Computed values

the reaction 2 Al3Ti(s) + Al(CH3)2Cl(g) → 1/3 AlCl3(s) + 2 TiC(s) + 20/3 Al(s) + 3 H2(g); rev-vdW-DF2 (remark: this method missed its lab check, putting depositions too far uphill); electronic reaction energy: -0.10 eV; reaction free energy with each gas at 1 bar (200 °C): -1.39 eV; reaction free energy with each gas at 1 bar (300 °C): -1.55 eV; reaction free energy with each gas at 1 bar (400 °C): -1.71 eV
HfGe2 (Cmcm), r2SCAN structure, axes c < a < b; r²SCAN with spin–orbit coupling + Boltzmann transport with a constant mean free path (remark: the same calculation in r2SCAN missed its lab check; so anisotropic that a polycrystal's value can lie far from the mean); ordinary weak-field Hall coefficient at 295 K (negative if electron-like) (field along a): -26.2 ×10⁻¹⁰ m³/C; ordinary weak-field Hall coefficient at 295 K (negative if electron-like) (field along b): -8.07 ×10⁻¹⁰ m³/C; ordinary weak-field Hall coefficient at 295 K (negative if electron-like) (field along c): -26.3 ×10⁻¹⁰ m³/C; ordinary weak-field Hall coefficient at 295 K (negative if electron-like) (averaged over directions): -20.2 ×10⁻¹⁰ m³/C
the Ni vacancy on Ni/Si-terminated MnP-type NiSi(010), ideal cut; GGA-PBEsol (remark: the same calculation in r2SCAN missed its lab check on pure metals' adatoms; its lowest form is Si vacancy plus Ni vacancy plus Si on Ni's site plus Ni adatom; a lower path may exist; a lower form of the defect may exist; this ideal face wouldn't be stable in equilibrium); migration barrier (along [100]): 0.53 eV; activation energy of diffusion, formation plus migration (along [100], stoichiometric crystal at 300 °C): 0.88 eV; migration barrier counted from the lowest metastable state on its path (along [100]): 0.50 eV
hydrolysis of the Si–N bond in the SiCN cluster model Si(OH)3-NHCH3 by H2O in aqueous solution, 3 further explicit waters, in pure water, associative path; ωB97M-V/C-PCM//B3LYP-D4 (remark: this method missed its lab check; in ωB97M-V/SMD it lies below a neighboring minimum, so is no barrier from that side); Gibbs energy of the first transition state relative to the separated reactants (Si-O forms and H transfer, 25 °C): 52.4 kJ/mol; Gibbs energy of the second transition state relative to the separated reactants (2 H transfers, 25 °C): 46.4 kJ/mol
reaction SiF3I(g) → SiF3(g) + I(g); PBE0-D3(BJ)//ωB97X-D3(BJ) (remark: not checked against measurements); bond dissociation energy at 0 K: 3.34 eV
amorphous mixed oxide of indium, gallium and zinc in the atomic proportions 2:1:1, Ga atom (bonded to 4 O; 3.98 Å from the defect) at an O vacancy (charge +2; the missing O was bonded to 1 In and 2 Ga; nearest metals In at 2.0 Å, Ga at 2.6 Å, Ga at 2.7 Å, Zn at 3.1 Å and Zn at 3.3 Å); r²SCAN (remark: such values missed their lab check; a learned potential made the glass); quadrupole coupling C_Q of ⁷¹Ga: -24.7 MHz; field-gradient asymmetry η: 0.35
B-Ta2O5 (C2/c, no. 15), Cr(i); DD-RSH-CAM (remark: a lower state may be missing; a charge may not be stable; this method missed its lab check on levels); emission width at 300 K (electron capture at charge +4): 0.83 eV
HfO2/SiO2 bilayer on (001)-oriented Si0.5Ge0.5 epitaxially strained to the Si lattice, model's only Si atom bonded to two Ge, one O and one Si in the Si0.5Ge0.5 in a stack; PBEsol on HSE06 geometries (remark: atoms' shifts narrowly missed their lab check; one small model of the interface; the alloy is an ordered stand-in; the frozen core made Si's shifts 12% too large in test molecules); initial-state Si 2p binding-energy shift (relative to the mean line inside the Si0.5Ge0.5): 0.67 eV
cubic BAs, Cr(B); r²SCAN with HSE06 band edges (remark: a further charge may be stable; this method missed its lab check); highest stable charge: 1 e
amorphous In-Ga-Zn oxide (In:Ga:Zn = 3:1:1), O atom (bonded to 3 In and 1 Zn; 2.78 Å from the defect) at interstitial H (charge -1; as H on metal; nearest metals In at 1.9 Å, In at 2.0 Å, In at 2.7 Å, Zn at 2.9 Å and In at 3.2 Å); r²SCAN (remark: not checked against measurements; a learned potential made the glass; usually not the lowest form at this charge; includes a lasting rearrangement of the glass; without the cell's charged background, about 0.2 eV higher per unit of positive charge; with the core hole its sign may differ); initial-state O 1s binding-energy shift (relative to its element's mean in the defect-free film): -0.17 eV; initial-state O 1s binding-energy shift (relative to the same atom without the defect): -0.11 eV
TaN (P-6m2), free-standing 0.44 nm diameter [0001] nanowire, 4 atoms per repeat, as Ta2N2; r²SCAN (remark: this method missed its lab check on elements' work functions; magnetic here, unlike the bulk, perhaps spuriously); work function: 4.73 eV
3C-SiC (F-43m, no. 216), La(Si), charge -1, no free-carrier scattering, 1e20 defects/cm³, 300 K, relaxation-time approximation; HSE06 (partly with r²SCAN force constants) + T-matrix and Boltzmann transport (remark: the same calculation in r2SCAN missed its lab check on dopants that give free carriers; the defect's scattering is probably a little low; may not be converged in the phonon mesh; from a small supercell, whose images affect the defect strongly); phonon frequency (below which 50% of the heat is carried): 5.9 THz; phonon mean free path (below which 50% of the heat is carried): 97 nm